crystal  space group  method  total magnetic moment per atom [μB per atom]
hexagonal Ti3Nb2Ge3  P63/mcm  DFT (r2SCAN)  0.0
α-MoSi2  -  DFT (r2SCAN)  0.0
rhombohedral Sc2Fe3Co  R-3m  DFT (r2SCAN)  1.1
orthorhombic NaLaVO4  Cmcm  r2SCAN+U  0.0
KHBPO5  Cc  DFT (r2SCAN)  0.0
trigonal Be3CrO5H  P-3m1  r2SCAN+rVV10  0.0
rhombohedral AgMnFeCl6  R3  r2SCAN+U+rVV10  0.0
rhombohedral Cs2Pt3Se4  R-3m  HSEsol  0.0
monoclinic ThI3F  C2/m  r2SCAN+rVV10  0.0
Ba2LuBiO6  R-3  DFT (r2SCAN)  0.0
cubic SrYb3O4  Pm-3m  DFT (r2SCAN)  0.0
tetragonal CsKAu2Cl6  I-4m2  r2SCAN+rVV10  0.0